Computed values

EV93 predicts that cubic MgZrIrIn (space group F-43m, #216) has an electron effective mass m* of 1.03 m₀. rVV10 gives monoclinic CdSn2O2Br2 (space group C2/m, #12) an electron effective mass m* of 0.43 m₀. GGA-PBEsol gives LuTiNO2 (space group I212121) an electron effective mass m* of 0.70 m₀. r²SCAN+SOC gives CdAgGaSe2S (space group P1) an electron effective mass m* of 0.10 m₀. r²SCAN gives triclinic Ba4SnGe3O12 (space group P1, #1) an electron effective mass m* of 0.55 m₀. GGA-PBEsol predicts that tetragonal In4AlP5 (space group I-4m2, #119) has an electron effective mass m* of 0.08 m₀. r²SCAN+rVV10 gives Sc2InAlN4 (space group R3m) an electron effective mass m* of 0.48 m₀. r²SCAN predicts that cubic Cs2SrMnBr6 (space group Fm-3m, #225) (remark: doubtful) has an electron effective mass m* of 1.77 m₀. GGA-PBEsol predicts that tetragonal Mg2CuInS4 (space group I-42m, #121) has an electron effective mass m* of 0.18 m₀. LDA gives rhombohedral CsLi2As (space group R-3m, #166) an electron effective mass m* of 0.19 m₀. GGA-PBEsol gives tetragonal K4InI5 (space group I4/m, #87) an electron effective mass m* of 0.42 m₀. GGA-PBEsol gives tetragonal NaAgCdGeO4 (space group I-4, #82) an electron effective mass m* of 0.29 m₀. r²SCAN+D3(BJ)-ATM predicts that tetragonal Na4Be4As3P (space group I4mm, #107) (remark: doubtful) has an electron effective mass m* of 0.48 m₀. GGA-PBEsol predicts that rhombohedral IrRh3P4S4 (space group R3, #146) (remark: doubtful) has an electron effective mass m* of 1.21 m₀. GGA-PBEsol predicts that triclinic Zn3CdP8 (space group P1, #1) has an electron effective mass m* of 0.52 m₀. SG4 predicts that rhombohedral Au2TlBiCl6 (space group R-3, #148) has an electron effective mass m* of 0.45 m₀. HSE gives triclinic CaIn2PbI5Br (space group P1, #1) (remark: doubtful) an electron effective mass m* of 0.75 m₀. LDA gives Ca3Se2Te (space group P-3m1) an electron effective mass m* of 0.35 m₀. HISS+SOC predicts that tetragonal Na2LiInI4 (space group I4/mmm, #139) has an electron effective mass m* of 0.25 m₀. HSE03 gives tetragonal HfSiS4 (space group I41/amd, #141) an electron effective mass m* of 0.35 m₀. revTPSS gives trigonal Zn4S2SeTe (space group P3m1, #156) an electron effective mass m* of 0.14 m₀. LDA predicts that tetragonal Cd4MgSeTe4 (space group I-4m2, #119) has an electron effective mass m* of 0.08 m₀. mBJ gives rhombohedral MgY2HfO6 (space group R-3, #148) an electron effective mass m* of 1.50 m₀. GGA-PBEsol predicts that Lu3NbO7 (space group Cmcm) (remark: doubtful) has an electron effective mass m* of 2.34 m₀.